compound & space group & case & theory & surface energy [J/m2] \\
\hline
TaNb2Ni9(118) surface & I4/mmm & no spin & r²SCAN & 2.62 \\